Computed values

hcp Fe (P63/mmc), -0.75% biaxial strain in the (11-20) plane / r2SCAN meta-GGA / lowest optical phonon at the zone centre (negative if imaginary) 248.3 cm⁻¹
lanthanum gold boride LaAu₃B (Pm3̄m) / DFT (PBEsol) / lowest optical phonon at the zone centre (negative if imaginary) -116.7 cm⁻¹
WMoS3Te (P3m1), on the lattice of WVS3Te / rVV10 / lowest optical phonon at the zone centre (negative if imaginary) 31.05 cm⁻¹
magnesium mercury zinc selenide MgHg₂Zn₂Se₅ (Imm2) / DFT (PBEsol) / lowest optical phonon at the zone centre (negative if imaginary) 15.66 cm⁻¹
Cs₂CoS₂F (P3̄m1), +2.25% strain along [0001], no Poisson relaxation / r2SCAN meta-GGA / lowest optical phonon at the zone centre (negative if imaginary) 45.76 cm⁻¹ / mean electronic relative permittivity 6.758 / long-wavelength refractive index (mean over directions) 2.599
LaZnGa intermetallic (P6₃/mmc) / HSE06 hybrid DFT / lowest optical phonon at the zone centre (negative if imaginary) -123.0 cm⁻¹
Lu3TaO7 (C2221), on the lattice of La3TaO7 / r2SCAN meta-GGA / lowest optical phonon at the zone centre (negative if imaginary) -84.69 cm⁻¹ / mean electronic relative permittivity 4.114 / long-wavelength refractive index (mean over directions) 2.028
francium magnesium hydride Fr₂MgH₄ (I4/mmm) / DFT (PBEsol) / lowest optical phonon at the zone centre (negative if imaginary) 48.58 cm⁻¹ / mean electronic relative permittivity 4.238 / long-wavelength refractive index (mean over directions) 2.059 / birefringence (extraordinary less ordinary index) -0.079
CsZn2BO3Cl2 (R32), -1% biaxial strain in the (0001) plane / SevenNet-0 (machine-learned potential) / lowest optical phonon at the zone centre (negative if imaginary) 31.25 cm⁻¹
Te₂SeSO₈ (Cm), +2% (010) biaxial strain / r2SCAN meta-GGA / lowest optical phonon at the zone centre (negative if imaginary) -79.15 cm⁻¹ / mean electronic relative permittivity 4.105 / long-wavelength refractive index (mean over directions) 2.026
sodium strontium tin bromide Na₂SrSnBr₆ (R3) / DFT (PBEsol) / lowest optical phonon at the zone centre (negative if imaginary) 41.58 cm⁻¹ / mean electronic relative permittivity 3.640 / long-wavelength refractive index (mean over directions) 1.908 / birefringence (extraordinary less ordinary index) -0.005
yttrium palladium phosphide YPdP (F4̄3m) / DFT-LDA / lowest optical phonon at the zone centre (negative if imaginary) 192.6 cm⁻¹
TaNb₂Au₆ intermetallic (R3̄m), 4 GPa / HSE06 hybrid DFT / lowest optical phonon at the zone centre (negative if imaginary) 51.62 cm⁻¹
hafnium molybdenum carbide HfMoC (Fmmm) / PET-OMat-S (machine-learned potential) / lowest optical phonon at the zone centre (negative if imaginary) 93.56 cm⁻¹
Cd₃ZnSe₃Te (Pm) / HSE06 hybrid DFT / lowest optical phonon at the zone centre (negative if imaginary) 37.15 cm⁻¹
tetradymite-type Sb2SeTe2 (R-3m), +2.25% shear strain between [1-100] and [0001] / DFT-LDA / lowest optical phonon at the zone centre (negative if imaginary) 48.37 cm⁻¹